Simulation summary

Crystal & Space group & Case & Theory & Remark & Result \\
\hline
O vacancy with added H near the interface of SiO2 on Si0.75Ge0.25(001) strained to Si & - & 1.8 Å into the a-SiO2 from interface 1 & r2SCAN & one site in one model; not checked against measurements & binding energy (positive if bound) relative to a free H atom (Fermi level at the VBM of Si0.75Ge0.25) 1.93 eV \\
parallel MoSi2N4 bilayer sliding from AbBcBbA BcCaCcB to AbBcBbA CaAbAaC stacking & - & P⊥ = 4 GPa, sites bottom → top, anions uppercase & optB86b-vdW & not checked against measurements & energy of a shear domain wall (Frenkel-Kontorova model) 2.240 eV/nm; energy of a tensile domain wall (Frenkel-Kontorova model) 3.756 eV/nm; width of a tensile domain wall (Frenkel-Kontorova model) 8.25 nm \\
ordered Hf0.5Zr0.5O2 & No. 7 & N_i center, total spin moment of 1 μB in the -2 charge state and 0 μB in the -3 charge state & HSE06 & one charge is never the lowest (negative U); the same atoms are lower as another defect; such values missed their lab check & relaxation energy (charge -2, from the geometry of charge -3) 1.48 eV; Huang Rhys factor (charge -2, from the geometry of charge -3) 44; effective phonon energy (charge -2, along the -2/-3 configuration coordinate) 29 meV; relaxation energy (charge -3, from the geometry of charge -2) 1.67 eV; Huang Rhys factor (charge -3, from the geometry of charge -2) 46; effective phonon energy (charge -3, along the -2/-3 configuration coordinate) 32 meV \\
AsH3 adsorbed on fluorinated bixbyite In2O3(111) with 3.4 bridging F per nm² & - & not dissociated, surface concentration 0.56E14 cm-2 & r2SCAN+rVV10 & not checked against measurements & adsorption energy (negative if bound) -0.73 eV \\
the sublimation 1/2 Nb2(OiPr)8(OMe)2(s) → NbC13H31O5(g) & - & molecular crystal, space group P-1, 1 formula unit per primitive cell, hypothetical packing copied from the Ta analogue & r2SCAN+rVV10//rev-vdW-DF2 & the same calculation in rev-vdW-DF2 missed its lab check on differences between like compounds & static sublimation energy (no vibrations) 151.0 kJ/mol; sublimation enthalpy at 298 K 147.1 kJ/mol \\
amorphous Zn2SiO4 & - & reaction Si-O + NH3 → Si-NH2 + H-O of one molecule with one Si-O bond, at one 1.63 Å bond picked for a low transition state, with the attacked Si bonded to 4 O, and the leaving O to 1 Si and 2 Zn at angles of 112° and 141° to the bond & r2SCAN+rVV10 & a learned potential made the glass; other bonds change too; rough, as the saddle's unstable mode wasn't resolved; the attacked bond doesn't fully break; includes a lasting rearrangement of the glass & zero-point correction to the transition-state energy (relative to the free gas and the empty glass) 0.07 eV \\
bixbyite Y2O3 & - & Si_Y center, 6-fold O-coordinated Y site, mean distance 2.28 Å, total magnetic moment 1 μB for q = +2 and 0 μB for q = +1 & HISS & the host also self-traps holes; such barriers missed their lab check, and real ones can be far lower & classical capture barrier from the configuration-coordinate curves (hole capture at charge +1) 0.00 eV; Marcus capture barrier (hole capture at charge +1) 0.01 eV \\
F–Si(100)(2×1) with one Si–F bond per dimer atom & - & F atom (in C5H2F6O2; bonded to C; F-C 1.34 Å; one of 3 alike) of reacted hexafluoroacetylacetone (enol) (inserted into a surface Si-Si bond), coverage = 0.85/nm2 & HSE06 ΔSCF on r2SCAN+rVV10 geometries & not checked against measurements; other products may be lower & core-level F 1s binding-energy shift (relative to F bonded to C in gaseous Hhfac, F-C 1.35 Å) -1.35 eV \\
monoclinic ZrO2 & - & Pd_Zr center, charge +1, spin 1/2, about C1 symmetry, nucleus: Zr with 7 O at 2.04 to 2.30 Å, 4.78 Å from the atom with the most spin & DD-PBE0 on HSE06 geometries & hardly checked against measurements for such a metal; a lower, rearranged state exists; the isotropic part is numerically unsure by about 3 MHz; the isotropic part lacks core polarization & isotropic ⁹¹Zr hyperfine coupling a -0.57 MHz \\
beta-Ga2O3 & No. 12 & Fe_Ga center, charge -1, spin 2, on the Ga site with 6 O at a mean 2.00 Å, about Cs symmetry, nucleus: Fe with 6 O at 2.01 to 2.22 Å, part of the defect and with the most spin & r2SCAN on HSE06 geometries & - & net spin on the atom (in its Voronoi cell) 3.705 electrons \\
amorphous In-Ga-Zn oxide (In:Ga:Zn = 3:1:1) & - & O atom (bonded to 1 In and 2 Ga; 3.44 Å from the defect) at interstitial H (charge +1; as a hydroxyl; nearest metals In at 2.6 Å, Ga at 2.7 Å, In at 2.7 Å, In at 2.8 Å and In at 2.8 Å) & LAK on r2SCAN geometries & such values missed their lab check; a learned potential made the glass & quadrupole coupling C_Q of ¹⁷O 4.84 MHz \\
CoSi2 & No. 225 & platinum diffusing by the vacancy mechanism, starting from an Pt_Si–V_Si pair, whose minimum-energy arrangement puts Pt on the Co sublattice & optB86b-vdW on r2SCAN geometries & the same calculation in r2SCAN missed its lab check; a structure wasn't relaxed in its final electronic state; an upper bound & activation energy of diffusion at a fixed vacancy concentration 0.97 eV \\